Computed values

[rev-vdW-DF2] CN overlayer on CoSi(100) with both Co and Si exposed, slab cell with a surface area of 1.17 nm² (remark: not checked against measurements; the surface itself rearranges; at best metastable in rev-vdW-DF2; may be far too high, as forms that rebuild the surface were set aside): mean formation energy per adsorbate (11.9 per nm², against CH4(g), NH3(g) and H2(g)) = 3.02 eV
[r2SCAN-D4//ωB97X-D3(BJ)] dissociative ionization of gaseous RhFCl2 into RhCl2 + F⁺ + 2 e⁻ by electron impact (remark: not checked against measurements): thermochemical threshold energy at 0 K = 20.86 eV